Computed values

We ran r2SCAN on PdMg12Ca16 (space group Cm) and found that its per-atom electron population of the occupied Pd(4d) states is 9.7 and its centre of gravity of the occupied Pd 4d states with respect to the Fermi energy is -2.83 eV.
We ran r2SCAN on BaAg2Ga2 (space group P4/nmm) and found that its per-atom electron population of the occupied Ba(5p) states is 6.0, its centre of gravity of the occupied Ba 5p states with respect to the Fermi energy is -13.61 eV, its per-atom electron population of the occupied Ag(4d) states is 9.8, its centre of gravity of the occupied Ag 4d states with respect to the Fermi energy is -5.12 eV, its per-atom electron population of the occupied Ga(4s) states is 1.5 and its centre of gravity of the occupied Ga 4s states with respect to the Fermi energy is -6.00 eV.
When Cu4InP10 (space group R3m) is calculated with r2SCAN, the per-atom electron population of the occupied P(3p) states is 3.6 and the centre of gravity of the occupied P 3p states with respect to the Fermi energy is -4.17 eV.
When Mg2IrPd (space group Fm-3m) is calculated with r2SCAN, the per-atom electron population of the occupied Ir(5d) states is 8.7, the centre of gravity of the occupied Ir 5d states with respect to the Fermi energy is -1.87 eV, the per-atom electron population of the occupied Pd(4d) states is 9.6 and the centre of gravity of the occupied Pd 4d states with respect to the Fermi energy is -3.06 eV.
We ran r2SCAN on Rb5SiO4(OH) (space group C2/m) and found that its per-atom electron population of the occupied Rb(4p) states is 6.0, its centroid of the occupied Rb 4p PDOS (E_VBM = 0) is -10.20 eV, its per-atom electron population of the occupied H(1s) states is 0.3, its centroid of the occupied H 1s PDOS (E_VBM = 0) is -5.20 eV, its per-atom electron population of the occupied Si(3p) states is 0.9 and its centroid of the occupied Si 3p PDOS (E_VBM = 0) is -2.89 eV.
When Sn3InZr5 (space group P63/mcm) is calculated with r2SCAN, the per-atom electron population of the occupied Zr(4d) states is 3.2, the centre of gravity of the occupied Zr 4d states with respect to the Fermi energy is -1.57 eV, the per-atom electron population of the occupied In(5s) states is 1.1, the centre of gravity of the occupied In 5s states with respect to the Fermi energy is -6.02 eV, the per-atom electron population of the occupied In(5p) states is 2.1 and the centre of gravity of the occupied In 5p states with respect to the Fermi energy is -2.90 eV.
When Al2Sr3O6 (space group I4/mmm) is calculated with r2SCAN, the per-atom electron population of the occupied Al(3p) states is 0.7, the centroid of the occupied Al 3p PDOS (E_VBM = 0) is -4.02 eV, the per-atom electron population of the occupied O(2p) states is 5.3 and the centroid of the occupied O 2p PDOS (E_VBM = 0) is -2.59 eV.
We ran r²SCAN+rVV10 on C11H24BrNO2 (space group P-1) and found that its per-atom electron population of the occupied N(2p) states is 2.6, its centroid of the occupied N 2p PDOS (E_VBM = 0) is -6.26 eV, its per-atom electron population of the occupied Br(4p) states is 5.7 and its centroid of the occupied Br 4p PDOS (E_VBM = 0) is -0.16 eV.
When C12H6O3 (space group C2/c) is calculated with r²SCAN+rVV10, the per-atom electron population of the occupied C(2p) states is 2.7, the centroid of the occupied C 2p PDOS (E_VBM = 0) is -5.52 eV, the per-atom electron population of the occupied H(1s) states is 0.7, the centroid of the occupied H 1s PDOS (E_VBM = 0) is -7.56 eV, the per-atom electron population of the occupied O(2p) states is 4.1 and the centroid of the occupied O 2p PDOS (E_VBM = 0) is -6.09 eV.
We ran r2SCAN on Mg6GaSn (space group P4/mmm) and found that its per-atom electron population of the occupied Ga(4s) states is 1.7, its centre of gravity of the occupied Ga 4s states with respect to the Fermi energy is -6.09 eV, its per-atom electron population of the occupied Ga(4p) states is 3.6, its centre of gravity of the occupied Ga 4p states with respect to the Fermi energy is -2.39 eV, its per-atom electron population of the occupied Sn(5s) states is 1.8 and its centre of gravity of the occupied Sn 5s states with respect to the Fermi energy is -7.47 eV.
When Na2ZnU2(C2O4)6·4H2O (space group P-1) is calculated with r²SCAN+U, the per-atom electron population of the occupied Zn(3d) states is 10, the centroid of the occupied Zn 3d PDOS (E_VBM = 0) is -4.69 eV, the per-atom electron population of the occupied U(6d) states is 1.4, the centroid of the occupied U 6d PDOS (E_VBM = 0) is -5.69 eV, the per-atom electron population of the occupied U(5f) states is 2.6 and the centroid of the occupied U 5f PDOS (E_VBM = 0) is -0.68 eV.
We ran r2SCAN on Al4GaCu (space group I41/amd) and found that its per-atom electron population of the occupied Al(3p) states is 2.0 and its centre of gravity of the occupied Al 3p states with respect to the Fermi energy is -4.13 eV.
When antiferroelectric orthorhombic HfPbO3 is calculated with r2SCAN, the per-atom electron population of the occupied Pb(6s) states is 1.8, the centroid of the occupied Pb 6s PDOS (E_VBM = 0) is -5.53 eV, the per-atom electron population of the occupied Pb(6p) states is 0.9, the centroid of the occupied Pb 6p PDOS (E_VBM = 0) is -3.09 eV, the per-atom electron population of the occupied Hf(5d) states is 1.7 and the centroid of the occupied Hf 5d PDOS (E_VBM = 0) is -3.52 eV.
We ran r2SCAN on ReKRb4O6 (space group C2/m) and found that its per-atom electron population of the occupied O(2p) states is 5.0 and its centroid of the occupied O 2p PDOS (E_VBM = 0) is -1.60 eV.
When Al4Y3 (space group Immm) is calculated with r2SCAN, the per-atom electron population of the occupied Y(4d) states is 2.2, the centre of gravity of the occupied Y 4d states with respect to the Fermi energy is -1.63 eV, the per-atom electron population of the occupied Al(3p) states is 2.3 and the centre of gravity of the occupied Al 3p states with respect to the Fermi energy is -2.39 eV.
When Mg3Pt2AuGa3 (space group P-62m) is calculated with r2SCAN, the per-atom electron population of the occupied Ga(4p) states is 2.6 and the centre of gravity of the occupied Ga 4p states with respect to the Fermi energy is -3.60 eV.